With DFT-PBEsol, we obtain for Sc3FeO [Pm-3m, No. 221] a wavenumber of the lowest-lying optical phonon at the Brillouin zone centre (negative if imaginary) of 111.8 cm-1.